Calculated properties

We ran BEEF-vdW on a (10-10) film of Ti2Rh3Cu (about 7 Å thick ({211} on the underlying cubic axes), with Au for the outermost Cu) and found that its electronic DOS in a window of about ±0.2 eV centered on the Fermi energy is 0.798 states/eV per atom.
When AgAuMn(100) surface [I4mm] (6.6 Å thick) is calculated with r²SCAN, the electronic DOS in a window of about ±0.2 eV centered on the Fermi energy is 0.434 states/eV per atom, the electron spin polarization in an energy window around EF is -42.74 % and the maximum local spin moment is 4.325 μB.
We ran r2SCAN+rVV10 on the (11-20) surface of CoNiAl6 [R3m] (6.9 Å film) and found that its electronic DOS in a window of about ±0.2 eV centered on the Fermi energy is 0.504 states/eV per atom, its electron spin polarization in an energy window around EF is -30.92 % and its maximum local spin moment is 1.938 μB.
We ran r²SCAN on NiRuSc2(110) surface [Fm-3m] (8.9 Å thick) and found that its electronic DOS in a window of about ±0.2 eV centered on the Fermi energy is 0.656 states/eV per atom.
When Rh3MnZr4(110) surface [P4/mmm] (9.1 Å thick) is calculated with HSE (remark: doubtful), the electronic DOS in a window of about ±0.2 eV centered on the Fermi energy is 0.402 states/eV per atom.
When AuCaAs(11-20) surface [P-6m2] (15.2 Å thick) is calculated with r²SCAN, the electronic DOS in a window of about ±0.2 eV centered on the Fermi energy is 0.234 states/eV per atom.
We ran BLYP on Ir3Nb(311) surface [Pm-3m] (7.0 Å thick) and found that its electronic DOS in a window of about ±0.2 eV centered on the Fermi energy is 0.997 states/eV per atom.
We ran HSE on a (100) slab of GaRuMg (ca. 10 Å thick, in the ordered crystal's own setting, outermost Ga sites occupied by In) and found that its electronic DOS in a window of about ±0.2 eV centered on the Fermi energy is 0.409 states/eV per atom.
When the (0001) surface of Au6AgSn8 [R-3] (12.5 Å film) is calculated with HSE, the electronic DOS in a window of about ±0.2 eV centered on the Fermi energy is 0.392 states/eV per atom.
We ran LDA on Al3Au2IrHf3(10-10) surface [P-62m] (11.6 Å thick) and found that its electronic DOS in a window of about ±0.2 eV centered on the Fermi energy is 0.537 states/eV per atom.
When Y3Se2 [R-3m] is calculated with r²SCAN, the electronic DOS in a window of about ±0.2 eV centered on the Fermi energy is 0.831 states/eV per atom.
When Zr4N3(100) surface [I4/mmm] (9.1 Å thick) is calculated with HSE, the electronic DOS in a window of about ±0.2 eV centered on the Fermi energy is 0.465 states/eV per atom.